Computed values

trimethylsilylated α-cristobalite SiO$_2$(101) (2.4 OSiMe3/nm², 2.4 OH/nm²), C atom (in a molecule with no bond to the surface; bonded to 3 H and O; C-O 1.41 Å) of intact adsorbed Hf(OMe)4, adsorbed at a surface density of 0.61 × 10¹⁴ per cm² by r²SCAN ΔSCF on r²SCAN+rVV10 geometries (remark: not checked against measurements; one of several forms of this termination) => C 1s ΔBE vs. C bonded to 3 H and O in Hf(OMe)4 gas -1.38 eV, initial-state part of the C 1s shift (relative to C bonded to 3 H and O in gaseous Hf(OMe)4) -0.36 eV, final-state (screening) part of the C 1s shift (relative to C bonded to 3 H and O in gaseous Hf(OMe)4) -1.02 eV
c-Si (Fd-3m) at a substitutional O doping level of 3.9×10²⁰ cm⁻³ (atomic fraction 0.781%), periodic array of neutral dopants, at the undoped r2SCAN lattice, site symmetry mm2 by DFT-r2SCAN => direction-averaged linear strain of the lattice at zero stress -0.146 %, dopant-induced linear strain normalized to dopant density -3.77 Å^3
boron diffusing through bulk ruthenium by DFT-PBEsol (remark: the same calculation in r2SCAN missed its lab check) => E$_a$ (diffusion, incl. any defect formation) 1.81 eV
Zn in place of one Si atom 5.3 Å below the Si-terminated ZrSi2(021) surface, axes c < a < b by RPBE on rescaled rev-vdW-DF2 geometries (remark: the same calculation in rev-vdW-DF2 missed its lab check on pure metals) => ΔE$_{sub}$ (Zn from Zn(s), Si to Si(s)) 0.73 eV
cubic Ta (space group Im-3m), boron interstitial at a 71° mixed dislocation with Burgers vector b = 1/2⟨111⟩, b = 1/2⟨111⟩, line direction ⟨111⟩, slip plane (110), defect spacing of 8.5 Å along the line by DFT-PBEsol => shortest interatomic distance to B in the bulk crystal 2.09 angstrom, Löwdin charge of B in the bulk -0.80 e
W(110)/m-HfO$_2$(010)/W(110) (+5.6 O/nm²), O atom (bonded to 1 W at 1.96 Å and 2 Hf at 2.04 to 2.36 Å; 2.4 Å from the defect's centre; 2.2 Å into the monoclinic HfO2(010) from the electrode's outer plane) at interstitial O (1.3 Å outside the electrode's outer plane) in a stack by LAK ΔSCF on r²SCAN geometries (remark: atoms' shifts narrowly missed their lab check; one small model of the interface; the oxide's binding energies are probably too high) => O 1s CEBE (zero at E$_F$, scale calibrated to one measured line) 529.93 eV
aqueous-phase reaction of NH$_2$O⁻ with Ge(GeH$_3$)$_2$(OH)-GeH$_3$ (Ge cluster model) that breaks the Ge-Ge bond, 3 extra explicit H2O, [etchant] = 1 M, associative pathway by LC-ωPBE-D3(BJ)/SMD//B3LYP-D4 (remark: this method missed its lab check; ωB97M-V's barriers for Ge and SiGe are far above those from measured etch rates) => Gibbs free energy barrier at 25 °C (largest rise from the reactants or any preceding minimum) 89.6 kJ mol⁻¹, log10 k (Eyring, per bond, k in s⁻¹, 25 °C, 1 M etchant) -2.9
orthorhombic TiSi$_2$ (space group Cmcm), carbon interstitial migration, [010] direction, where diffusivity is lowest by RPBE + harmonic transition-state theory on rescaled r²SCAN geometries and vibrations (remark: not checked against measurements; most of the impurity would be trapped at vacancies, so a measured diffusivity would be lower) => log10 of the diffusion coefficient in m²/s at 100 °C -29.5, log10 of the diffusion coefficient in m²/s at 400 °C -18.8, log10 of the diffusion coefficient in m²/s at 800 °C -13.9, Arrhenius activation energy E$_a$ of diffusion at 400 °C 1.77 eV, log10 of the diffusion pre-exponential factor D$_0$ (m²/s) at 400 °C -5.6
an N dangling bond (backed by two Si) near the interface of SiO2 on Si3N4, 6.6 Å into the amorphous Si3N4 from interface 2, total charge 0, reaction: N-H → bare N + H on a nearby anion by HISS + transition-state theory with a kT/h prefactor (remark: one path at one site in one model; not checked against measurements) => common logarithm of the forward rate coefficient in s⁻¹, with zero-point correction, at 125 °C -8.6, common logarithm of the forward rate coefficient in s⁻¹, with zero-point correction, at 400 °C 0.4
*HfH(NH$_2$)F → *HfH(NH$_2$) + *F on the Hf/N-terminated HfN(100) facet by harmonic transition-state theory on RPBE//rev-vdW-DF2 => log10(k$_1$/s⁻¹), forward step, T = 200 °C 2.0, log10(k$_1$/s⁻¹), forward step, T = 300 °C 3.9, log10(k$_1$/s⁻¹), forward step, T = 400 °C 5.2, log10 of the reverse rate constant in s⁻¹ at 300 °C, per site at unit coverages 4.9
Ti2CN (space group I41/amd), Re on Ti's site, an ordered alloy by PBEsol on r²SCAN geometries (remark: not checked against measurements) => solution energy of Re relative to bulk Re and bulk Ti 3.38 eV
gaseous AlH3(NEtMe2), name: (ethyldimethylamine)trihydridoaluminium (DMEAA) by G0W0@ωB97X-D3(BJ)//ωB97X-D3(BJ) (remark: not checked against measurements) => binding energy of occupied level 14, counted from the highest, with levels of like energy grouped 20.4 eV, binding energy of occupied level 15, counted from the highest, with levels of like energy grouped 22.2 eV, binding energy of occupied level 16, counted from the highest, with levels of like energy grouped 24.0 eV, binding energy of occupied level 17, counted from the highest, with levels of like energy grouped 25.0 eV, binding energy of occupied level 18, counted from the highest, with levels of like energy grouped 29.9 eV